{"formula": "chalcopyrite CuInSe2", "case": "under biaxial strain of +1% in the (001) plane", "xc": "PET-OMat-S+D3(BJ) (machine-learned potential)", "energy relative to the unstrained structure [meV per atom]": 0.796, "avg. in-plane stress (+ = tension) [GPa]": 0.509}
{"formula": "trigonal magnesium zinc oxide MgZnO2", "sg": "P3m1", "case": "under biaxial strain of -1.5% in the (11-20) plane", "xc": "PBEsol+D3", "energy relative to the unstrained structure [meV per atom]": 2.093, "avg. in-plane stress (+ = tension) [GPa]": -1.806}